DFT results

one H2 molecule on free-standing graphene with a four-atom hole (one C and its three neighbours), at the transition state for passing through by r²SCAN+rVV10 => pore expansion ⟨Δr_∥⟩ (mean in-plane displacement of the nearest atoms, positive away from the guest) 0.02 Å, maximum atomic displacement in the sheet 0.03 Å, distortion energy of the sheet 0.03 eV
one Xe guest atom on a free-standing graphene sheet with a one-ring, six-atom pore whose 6 pore-edge carbons each hold one H, activated complex for permeation by r²SCAN+rVV10 => pore expansion ⟨Δr_∥⟩ (mean in-plane displacement of the nearest atoms, positive away from the guest) 0.22 Å